DFT results

crystal & case & theory & remark & stretching force constant between B and In (the 4 nearest In) [eV/Å²] \\
\hline
zinc-blende indium(III) arsenide & B$_{\mathrm{As}}$, defect charge of -2 & DFT (r2SCAN) & the host's gap nearly or wholly closes in this functional & 6.9 \\